Task: estimate the PET-OMat-S (machine-learned potential) result for zinc-blende AlAs [F-43m] (-3% biaxial strain in the (001) plane, other dimensions held).
Answer: energy relative to the unstrained cell 21.63 meV/atom and mean in-plane stress, positive in tension -5.192 GPa

Q: What does LDA give for zirconium pentatelluride [Cmcm, No. 63] (uniaxial [001] strain of +0.75%)?
A: The energy relative to the unstrained cell is 0.408 meV/atom and the uniaxial stress, positive in tension is 0.426 GPa.

Q: What does MACE-MPA-0 (machine-learned potential) give for MoRu6Co [Cmm2, No. 35] (uniaxial [010] strain of +1.6%)?
A: The energy relative to the unstrained cell is 5.234 meV/atom and the uniaxial stress, positive in tension is 7.533 GPa.

Q: What does PBEsol give for SrMg2Ag4 [I4/mmm, No. 139] ([110] axis strained by +3%, remaining dimensions unchanged)?
A: The energy relative to the unstrained cell is 5.629 meV/atom and the uniaxial stress, positive in tension is 2.860 GPa.

Task: estimate the PET-OMat-S (machine-learned potential) result for Ti3Te4 [R-3, No. 148] (under biaxial strain of +1% in the (0001) plane).
Answer: energy relative to the unstrained cell 0.803 meV/atom and mean in-plane stress, positive in tension 0.433 GPa

Q: What does vdW-DF-C09 give for LaFCl2 [P6_3/mmc, No. 194] (biaxially strained by +1.6% in the (0001) plane, cell otherwise fixed) (remark: doubtful: it relaxed to a cell whose proportions differ from the given one's by over 8%)?
A: The energy relative to the unstrained cell is 6.596 meV/atom and the mean in-plane stress, positive in tension is 2.744 GPa.

Task: estimate the EAM (force field) result for Co3NiCu2 [P4mm, No. 99] (under biaxial strain of -0.5% in the (001) plane).
Answer: energy relative to the unstrained cell 0.293 meV/atom and mean in-plane stress, positive in tension -0.818 GPa

Task: estimate the r2SCAN result for Ruddlesden-Popper strontium orthostannate [I4/mmm, No. 139] (uniaxial [110] strain of -3%).
Answer: energy relative to the unstrained cell 7.501 meV/atom and uniaxial stress, positive in tension -5.249 GPa